Q: What does PET-OMat-S+D3(BJ) (machine-learned potential) give for AsTeS2 in P1?
A: The bulk modulus is 13 GPa.

Q: What does r²SCAN give for RbKSb2S4 in C2, monoclinic ((001) in-plane biaxial strain of +1.6%)?
A: The E$_{strain}$ is 1.487 meV atom⁻¹ and the mean biaxial stress (tension positive) is 0.455 GPa.

Task: estimate the r²SCAN result for ordered HgS0.25Se0.25Te0.5 in R3m, No. 160.
Answer: theoretical density 7.690 g/cc, ⟨d$_{NN}$⟩ 2.692 Å, unit-cell edge length a 4.469 Å, c lattice constant 43.77 Å and average distance from the Hg site to its 4 nearest neighbors 2.740 Å

Q: What does PBEsol+DMFT give for molybdenum triboride in R$\bar{3}$m?
A: The largest paramagnetic-state d-shell local moment at long times is 0.000 μB, the largest instantaneous d-shell magnetic moment is 1.714 μB and the QP mass enhancement is 1.044.

Task: estimate the PET-OMat-S (machine-learned potential) result for MgYPt$_{2}$Si$_{2}$ in P$\bar{3}$m1.
Answer: volume per atom 17.7 Å3/atom

Q: What does EAM (force field) give for TiTaWMo in Pmmm?
A: The bulk modulus is 214 GPa.

Q: What does HSE06 give for ordered Ta$_{0.5}$Nb$_{2.5}$Fe in I4/mmm?
A: The net spin moment is 0.21 μ_B/atom.

Q: What does GAM give for LiFeF$_{6}$ in P312 (remark: without LO-TO splitting)?
A: The highest optical phonon frequency at Γ is 595 1/cm.